Computed values

ωB97X-D3(BJ) run on reaction of Ti(CH3)Cl3 with N2H4 to form Ti(NH2NH)Cl3 and CH4 in the gas phase finished: Ti-N distance (new bond in the first product) = 1.83 Å, Ti-N Mayer bond order (new bond in the first product) = 1.48, Hirshfeld charge on the Ti in the first product = 0.42 e, H-C distance (new bond in the second product) = 1.10 Å, H-C Mayer bond order (new bond in the second product) = 1.00
ωB97X-D3(BJ) run on reaction of Ti(NH2)2Br2 with NH3 to form Ti(NH2)3Br and HBr in the gas phase finished: Ti-N distance (new bond in the first product) = 1.87 Å, Ti-N Mayer bond order (new bond in the first product) = 1.19, Hirshfeld charge on the Ti in the first product = 0.52 e, H-Br distance (new bond in the second product) = 1.42 Å, H-Br Mayer bond order (new bond in the second product) = 0.99
ωB97X-D3(BJ) run on the reactant complex of the gas-phase reaction Ti(N(CH3)2)4 + cyclo[NHSiH2NHSiH2] → Ti(NHSiH2NHSiH2N(CH3)2)(N(CH3)2)3, singlet; second reactant: a molecular model of a silazane ring of two Si; surface modeled: silicon nitride finished: Ti-N distance (bond that the reaction breaks) = 2.24 Å, Ti-N Mayer bond order (bond that the reaction breaks) = 0.35, Si-N distance (bond that the reaction breaks) = 1.77 Å, Si-N Mayer bond order (bond that the reaction breaks) = 0.96, Ti-N distance (bond that the reaction forms) = 2.64 Å, Ti-N Mayer bond order (bond that the reaction forms) = 0.24